When a freestanding 0.63 nm (110) film of RhAl in Pm-3m, no. 221 (3-atomic-layer slab, ordered N adsorption on the top side at a coverage of 8 × 10¹⁴ atoms/cm²) is calculated with RPBE on rescaled r2SCAN geometries (remark: this method missed its lab check on elements' work functions), the work function Φ averaged over both faces is 5.22 eV.
When a free-standing [110] NW (diameter 1.26 nm) of Pt in Fm-3m, no. 225 (23 atoms per period) is calculated with DFT-PBEsol (remark: this method missed its lab check on elements' work functions), the work function Φ is 5.58 eV.